cubic As1 Cs1 Rb2 (Fm-3m); DFT (PBEsol); C44: 10.83 GPa; Poisson's ratio (Hill): 0.283; longitudinal sound velocity vl (polycrystalline): 2.384 km/s; polycrystalline shear wave velocity: 1.312 km/s; elastic-constant Debye temperature TD: 129.7 K
ZrWC (P-62m); PET-OMat-S (machine-learned potential); C44: 138.8 GPa; Poisson's ratio (Hill): 0.313; longitudinal sound velocity vl (polycrystalline): 5.572 km/s; polycrystalline shear wave velocity: 2.908 km/s; elastic-constant Debye temperature TD: 405.1 K
tetragonal Ru2 Si2 Sr1 (I4/mmm); PET-OMAD-S (machine-learned potential); C44: 64.58 GPa; Poisson's ratio (Hill): 0.220; longitudinal sound velocity vl (polycrystalline): 5.260 km/s; polycrystalline shear wave velocity: 3.152 km/s; elastic-constant Debye temperature TD: 398.9 K
trigonal Al2 B1 C1 Hf4 (P-3m1); PET-MAD-S 1.6 (machine-learned potential); C44: 92.11 GPa; Poisson's ratio (Hill): 0.195; longitudinal sound velocity vl (polycrystalline): 4.828 km/s; polycrystalline shear wave velocity: 2.971 km/s; elastic-constant Debye temperature TD: 380.6 K
CdZn4S4Se (R3m); PET-MAD-S 1.6 (machine-learned potential); C44: 22.15 GPa; Poisson's ratio (Hill): 0.322; longitudinal sound velocity vl (polycrystalline): 4.789 km/s; polycrystalline shear wave velocity: 2.455 km/s; elastic-constant Debye temperature TD: 295.7 K
rhombohedral Cd1 Te5 Zn4 (R3m); PET-OMAD-S (machine-learned potential); C44: 18.35 GPa; Poisson's ratio (Hill): 0.306; longitudinal sound velocity vl (polycrystalline): 3.583 km/s; polycrystalline shear wave velocity: 1.894 km/s; elastic-constant Debye temperature TD: 204.7 K
ZrPtPdMg (F-43m); hybrid DFT (HSE06); C44: 56.63 GPa; Poisson's ratio (Hill): 0.377; longitudinal sound velocity vl (polycrystalline): 4.429 km/s; polycrystalline shear wave velocity: 1.967 km/s; elastic-constant Debye temperature TD: 255.9 K
tetragonal Hf1 V1 W1 (P4/nmm); MACE-MPA-0 (machine-learned potential); C44: 29.61 GPa; Poisson's ratio (Hill): 0.384; longitudinal sound velocity vl (polycrystalline): 4.016 km/s; polycrystalline shear wave velocity: 1.741 km/s; elastic-constant Debye temperature TD: 227.0 K
hexagonal P1 Rh1 Ta1 (P-62m); MACE-MPA-0 (machine-learned potential); C44: 102.1 GPa; Poisson's ratio (Hill): 0.328; longitudinal sound velocity vl (polycrystalline): 5.426 km/s; polycrystalline shear wave velocity: 2.745 km/s; elastic-constant Debye temperature TD: 377.6 K
B4N2PAs (R3m); SevenNet-l3i5 (machine-learned potential) (remark: doubtful: it relaxed to a cell whose proportions differ from the given one's by over 8%); C44: 136.4 GPa; Poisson's ratio (Hill): 0.289; Vickers hardness (empirical model): 14.63 GPa; longitudinal sound velocity vl (polycrystalline): 8.772 km/s; polycrystalline shear wave velocity: 4.775 km/s; elastic-constant Debye temperature TD: 772.5 K
trigonal B2 In1 P2 Sb1 (P3m1); HISS; C44: 67.13 GPa; Poisson's ratio (Hill): 0.214; Vickers hardness (empirical model): 11.26 GPa; longitudinal sound velocity vl (polycrystalline): 6.427 km/s; polycrystalline shear wave velocity: 3.876 km/s; elastic-constant Debye temperature TD: 488.2 K
BaRaPd2O6 (P3m1); PET-MAD-S 1.6 (machine-learned potential); C44: 11.46 GPa; Poisson's ratio (Hill): 0.321; longitudinal sound velocity vl (polycrystalline): 3.905 km/s; polycrystalline shear wave velocity: 2.005 km/s; elastic-constant Debye temperature TD: 270.4 K
cubic In2 Ir1 (Fm-3m); optB88-vdW; C44: 27.02 GPa; Poisson's ratio (Hill): 0.382; longitudinal sound velocity vl (polycrystalline): 3.671 km/s; polycrystalline shear wave velocity: 1.607 km/s; elastic-constant Debye temperature TD: 191.6 K
hexagonal Ag2 Al1 Ga1 O4 (P-6m2); PET-OMAD-S+D3(BJ) (machine-learned potential); C44: 13.43 GPa; Poisson's ratio (Hill): 0.356
rhombohedral Be1 K2 P2 Rb2 (R-3m); PET-OMAD-S (machine-learned potential); C44: 2.31 GPa; max. Γ phonon freq. (computed cell): 859.2 cm-1; Poisson's ratio (Hill): 0.350; longitudinal sound velocity vl (polycrystalline): 3.271 km/s; polycrystalline shear wave velocity: 1.570 km/s; elastic-constant Debye temperature TD: 163.4 K
Ba2AuN (R-3m); PET-MAD-S 1.6 (machine-learned potential); C44: 19.34 GPa; Poisson's ratio (Hill): 0.354; longitudinal sound velocity vl (polycrystalline): 2.749 km/s; polycrystalline shear wave velocity: 1.306 km/s; elastic-constant Debye temperature TD: 143.8 K
trigonal Cd2 H6 Sr1 (P-31m); PET-OMat-S+D3(BJ) (machine-learned potential); C44: 19.82 GPa; max. Γ phonon freq. (computed cell): 1270 cm-1; Poisson's ratio (Hill): 0.381; longitudinal sound velocity vl (polycrystalline): 3.460 km/s; polycrystalline shear wave velocity: 1.517 km/s; elastic-constant Debye temperature TD: 212.3 K
rhombohedral Hg1 O6 Sn2 Zn1 (R3); SevenNet-l3i5+D3(BJ) (machine-learned potential); C44: 64.69 GPa; Poisson's ratio (Hill): 0.316; longitudinal sound velocity vl (polycrystalline): 5.599 km/s; polycrystalline shear wave velocity: 2.902 km/s; elastic-constant Debye temperature TD: 418.4 K
hexagonal Al3 Cu1 In2 Y3 (P-62m); PET-OMAD-S (machine-learned potential); C44: 67.66 GPa; Poisson's ratio (Hill): 0.257; longitudinal sound velocity vl (polycrystalline): 4.820 km/s; polycrystalline shear wave velocity: 2.758 km/s; elastic-constant Debye temperature TD: 330.1 K
trigonal Al1 As2 Ga2 P1 (P3m1); PET-OMat-S (machine-learned potential); C44: 36.13 GPa; Poisson's ratio (Hill): 0.242; Vickers hardness (empirical model): 6.254 GPa; longitudinal sound velocity vl (polycrystalline): 5.364 km/s; polycrystalline shear wave velocity: 3.129 km/s; elastic-constant Debye temperature TD: 364.8 K
trigonal Al1 Au1 Ni1 Zr1 (P-3m1); PET-OMat-S (machine-learned potential); C44: 56.60 GPa; Poisson's ratio (Hill): 0.325; longitudinal sound velocity vl (polycrystalline): 4.764 km/s; polycrystalline shear wave velocity: 2.425 km/s; elastic-constant Debye temperature TD: 316.1 K
trigonal Al10 Nb1 Ta1 (P312); PET-OMat-S (machine-learned potential); C44: 92.37 GPa; Poisson's ratio (Hill): 0.208; longitudinal sound velocity vl (polycrystalline): 6.737 km/s; polycrystalline shear wave velocity: 4.089 km/s; elastic-constant Debye temperature TD: 530.5 K
trigonal Ga1 O3 Si1 (P-31m); SevenNet-0 (machine-learned potential); C44: 33.40 GPa; Poisson's ratio (Hill): 0.302; longitudinal sound velocity vl (polycrystalline): 6.801 km/s; polycrystalline shear wave velocity: 3.622 km/s; elastic-constant Debye temperature TD: 525.9 K
trigonal Br6 Ir1 K2 Li1 (P-3m1); PET-OMat-S (machine-learned potential); C44: 10.99 GPa; Poisson's ratio (Hill): 0.196; longitudinal sound velocity vl (polycrystalline): 2.421 km/s; polycrystalline shear wave velocity: 1.488 km/s; elastic-constant Debye temperature TD: 153.9 K